When At2 V1 (space group No. 164) is calculated with r2SCAN+rVV10, the calculated bandgap is 1.99 eV.